- Hf3TaS4Se4 (Cm), neutral Se vacancy (site 4 of 4), 24-atom cell, from the pure elements: rev-vdW-DF2 (remark: doubtful: it includes the strain energy of another functional's geometry) defect formation energy 3.6 eV
- NbRhRuSc(110) (F-43m), slab thickness = 13.4 Å: DFT-PBEsol surface energy 1.9 J m⁻²
- Hf2Pt2Se3Te5 (Cm), Sb substituting for Te (site 4 of 5), 20% Sb: r²SCAN+rVV10 unit-cell edge length a 24.63 Å, cell length b 3.853 Å, length of lattice vector c 6.740 Å, average bond length at the dopant site (3 nearest neighbors) 2.920 Å, atomic volume change ΔΩ/Ω0 -3.302 %
- AuGeTe4, (100) film, about 10 Å thick (on the ordered crystal's own axes): DFT-HSE06 WF 5.0 eV
- AsClTe, two-dimensional (2D) nanosheet: DFT (LDA) (remark: doubtful) ionization potential 7.1 eV
- NiPtTiZn (I-4m2): DFT-HSE06 (remark: doubtful: the average over energy may be far from the value at the Fermi level itself, and can even change the other way) density of states N(E) averaged over approximately EF ± 0.2 eV 0.100 states/eV per atom
- AuCu2Y4Zn (R-3m): DFT-PBEsol formation energy from the elements -0.4 eV atom⁻¹
- AuGa2RhSr(110) (P4/nmm), slab thickness = 8.7 Å: DFT-r2SCAN WF 3.7 eV
- ordered Sb2S1.5Te1.5 (Cm): rev-vdW-DF2 (remark: doubtful: the gap is so narrow that the bands may be inverted) conduction-band effective mass 0.18 m₀
- AlInPSb (P3m1): DFT-HSE06 formation energy from the elements -0.3 eV atom⁻¹
- CoIr2Pt(11-20) (R3m), slab thickness = 6.7 Å: HISS density of states N(E) averaged over approximately EF ± 0.2 eV 0.352 states/eV per atom, spin polarization near the Fermi level 11.88 %, largest on-site spin moment 2.500 μ_B
- Pt3SSe4Te (P3m1), neutral S vacancy defect (Vac_S), 36 atoms per supercell, pure elements as reference: rVV10 defect formation energy 1.4 eV